Calculated properties

Within DFT-r2SCAN, thortveitite-type In2Ge2O7 (C2/m) (+1% biaxial strain in the (001) plane) is found to have a strain energy of 1.549 meV per atom and a mean in-plane stress σ_∥ (positive = tensile) of 1.899 GPa.
trigonal selenium (P3121) (uniaxial ε_[1-100] = +1.5%, ε_⊥ = 0) was studied in MACE-MPA-0+D3(BJ) (machine-learned potential), where its strain energy equals 0.504 meV per atom and its longitudinal stress in uniaxial tension (+) or compression (−) equals 0.365 GPa.
Within r2SCAN+D3(BJ), SbS (P-3m1) (strained +0.75% in shear between [11-20] and [0001]) is found to have a strain energy of 0.048 meV per atom and a τ_shear of 0.137 GPa.
zirconium(IV) sulfide (P63mc) (+2.4% axial strain in the [0001] direction) was studied in rev-vdW-DF2, where its strain energy equals 1.192 meV per atom and its longitudinal stress in uniaxial tension (+) or compression (−) equals 0.673 GPa.
Sn3Pb3S2Se4 (P-3m1) (+1.5% axial strain in the [1-100] direction) was studied in HISS+SOC, where its strain energy equals 1.602 meV per atom and its longitudinal stress in uniaxial tension (+) or compression (−) equals 0.793 GPa.
In2AlMg (I-4m2) (under biaxial strain of -1.5% in the (001) plane) was studied in MACE-MPA-0 (machine-learned potential), where its strain energy equals 1.608 meV per atom and its mean in-plane stress σ_∥ (positive = tensile) equals -0.765 GPa.
Within DFT-PBEsol, rocksalt strontia (Fm-3m) (under biaxial strain of -0.8% in the (001) plane) is found to have a strain energy of 1.611 meV per atom and a mean in-plane stress σ_∥ (positive = tensile) of -1.763 GPa.
Within DFT-r2SCAN, rocksalt scandium mononitride (Fm-3m) (+3% axial strain in the [111] direction) is found to have a strain energy of 13.40 meV per atom and a longitudinal stress in uniaxial tension (+) or compression (−) of 12.64 GPa.
wurtzite indium(III) antimonide (P63mc) ((0001)-plane biaxial strain: -4.5%, cell clamped out of plane) was studied in DFT-PBEsol (remark: doubtful: two programs disagree under PBEsol), where its strain energy equals 50.92 meV per atom.
Within DFT-r2SCAN, niobium mononitride (I41md) (under biaxial strain of +1.2% in the (001) plane) is found to have a strain energy of 7.434 meV per atom and a mean in-plane stress σ_∥ (positive = tensile) of 9.239 GPa.
Within DFT-PBEsol, Na3Li3TePo2 (Imm2) (+0.75% uniaxial strain along [001]) is found to have a strain energy of 0.141 meV per atom and a longitudinal stress in uniaxial tension (+) or compression (−) of 0.209 GPa.
Within SevenNet-0 (machine-learned potential), BaRh2GaAs (I4mm) (-0.5% biaxial strain in the (100) plane) is found to have a strain energy of 0.250 meV per atom and a mean in-plane stress σ_∥ (positive = tensile) of -0.369 GPa.
Within PET-OMat-S (machine-learned potential), CoTiGe (P-62m) (-2.4% axial strain in the [11-20] direction) is found to have a strain energy of 4.671 meV per atom and a longitudinal stress in uniaxial tension (+) or compression (−) of -4.490 GPa.
cinnabar-type CdTe (P3121) (+1% uniaxial strain along [1-100], other dimensions held) was studied in DFT (LDA), where its strain energy equals 3.388 meV per atom and its longitudinal stress in uniaxial tension (+) or compression (−) equals -1.322 GPa.
Ga2In5Sb3As4 (R3m) (-3.6% axial strain in the [0001] direction) was studied in DFT-r2SCAN, where its strain energy equals 11.20 meV per atom and its longitudinal stress in uniaxial tension (+) or compression (−) equals -3.295 GPa.
Within DFT-r2SCAN, PtN2 (Pa-3) (+2.4% biaxial strain in the (001) plane, other dimensions held) is found to have a strain energy of 26.30 meV per atom and a mean in-plane stress σ_∥ (positive = tensile) of 17.44 GPa.
Within DFT-r2SCAN, Pb4SrBaTe6 (C2/m) (-2.4% axial strain in the [010] direction) is found to have a strain energy of 2.844 meV per atom and a longitudinal stress in uniaxial tension (+) or compression (−) of -1.016 GPa.
Pt10RhIr (C2/m) (under biaxial strain of +4.5% in the (001) plane) was studied in HSE12 (remark: doubtful), where its strain energy equals 23.77 meV per atom.
Within DFT-r2SCAN, brownmillerite Sr2In2O5 (Ima2) (-0.8% uniaxial strain along [100]) is found to have a strain energy of 0.321 meV per atom and a longitudinal stress in uniaxial tension (+) or compression (−) of -0.831 GPa.
Within DFT-r2SCAN, ZnCaSrAs2 (Cmc21) (under biaxial strain of +1.6% in the (100) plane) is found to have a strain energy of 3.553 meV per atom and a mean in-plane stress σ_∥ (positive = tensile) of 1.394 GPa.
Within PET-OMAD-S (machine-learned potential), chalcopyrite ZnGeAs2 (I-42d) (+2.4% biaxial strain in the (001) plane) is found to have a strain energy of 7.925 meV per atom and a mean in-plane stress σ_∥ (positive = tensile) of 2.224 GPa.
Within PET-OMAD-S+D3(BJ) (machine-learned potential), MoY6O12 (R-3) (strained +4.5% in shear between [11-20] and [1-100]) is found to have a strain energy of 5.406 meV per atom and a τ_shear of 2.913 GPa.
Within DFT (LDA), Al2YSc2N5 (R3m) (under biaxial strain of +3% in the (0001) plane) is found to have a strain energy of 27.49 meV per atom and a mean in-plane stress σ_∥ (positive = tensile) of 13.80 GPa.
Within PET-OMat-S (machine-learned potential), Rh5Ag2 (I4/mmm) (+3% axial strain in the [001] direction) is found to have a strain energy of 6.569 meV per atom and a longitudinal stress in uniaxial tension (+) or compression (−) of 4.653 GPa.
NaH3N3C3O3Cl (R3m) (under biaxial strain of -0.75% in the (0001) plane) was studied in DFT-PBEsol, where its strain energy equals 0.290 meV per atom and its mean in-plane stress σ_∥ (positive = tensile) equals -0.466 GPa.
Cd4ZnS2Se3 (R3m) (under biaxial strain of +1% in the (0001) plane) was studied in Stillinger-Weber (force field), where its strain energy equals 2.038 meV per atom and its mean in-plane stress σ_∥ (positive = tensile) equals 1.276 GPa.
Within PET-OMAD-S (machine-learned potential), ReIr5 (Cmmm) (+1.5% biaxial strain in the (001) plane) is found to have a strain energy of 12.66 meV per atom and a mean in-plane stress σ_∥ (positive = tensile) of 9.244 GPa.
HgCdS2 (C2) (under biaxial strain of +2.4% in the (010) plane) was studied in DFT-PBEsol, where its strain energy equals 6.017 meV per atom and its mean in-plane stress σ_∥ (positive = tensile) equals 1.787 GPa.
BiCu2LaO2Se2 (P4mm) (under biaxial strain of +1.5% in the (100) plane) was studied in AM05, where its strain energy equals 3.283 meV per atom and its mean in-plane stress σ_∥ (positive = tensile) equals 2.118 GPa.
Within r2SCAN+SOC, GaAlIn2S4 (Cm) (under biaxial strain of +1% in the (010) plane) is found to have a strain energy of 1.125 meV per atom and a mean in-plane stress σ_∥ (positive = tensile) of 0.736 GPa.
Within DFT-r2SCAN, BiAgOSe (P4/nmm) (under biaxial strain of +1.5% in the (110) plane) is found to have a strain energy of 3.826 meV per atom and a mean in-plane stress σ_∥ (positive = tensile) of 2.089 GPa.
Within r2SCAN+rVV10, 2H-molybdenum ditelluride (P63/mmc) (uniaxial ε_[1-100] = -1.5%, ε_⊥ = 0) is found to have a strain energy of 2.439 meV per atom and a longitudinal stress in uniaxial tension (+) or compression (−) of -2.042 GPa.